{"formula": "diamond cubic Si", "sg": "Fd-3m", "case": "interstitial Si, charge -1, spin 1/2, about C2v symmetry, nucleus: Si with 5 Si at 2.35 to 2.46 Å, 2.46 Å from the atom with the most spin, mean of 2 alike", "xc": "DD-PBE0 on HSE06 geometries", "remark": "probably depends on the cell's size; sensitive to the k-mesh; the isotropic part lacks core polarization", "²⁹Si Fermi contact term [MHz]": 16.1, "anisotropic part b of the silicon-29 hyperfine interaction (where A∥ = a + 2b) [MHz]": 0.50}